{"compound": "BaSrO4", "space_group": "Cmmm", "method": "r²SCAN+D3(BJ)", "energy of mixing from BaO2 and SrO2 in the I4/mmm structure [meV/atom]": 34.09}